Calculated properties

| crystal | system | functional | remark | ΔE_B(O 1s) relative to C-bonded O in HCOOH gas [eV] | final-state relaxation contribution to the O 1s chemical shift from oxygen bonded to carbon in the free HCOOH molecule [eV] |
|---|---|---|---|---|---|
| clean amorphous InGaZnO4 | O atom (bonded to C, and to Zn of the surface) of intact adsorbed HCOOH, coverage 0.86 × 10¹⁴ cm⁻² | r²SCAN ΔSCF on r²SCAN+rVV10 geometries | not checked against measurements; one small patch, and a learned potential made the glass; at best metastable, as a reacted form is lower; less sure, as electrons probably drifted into a level that the hole pulls down | 0.08 | -1.78 |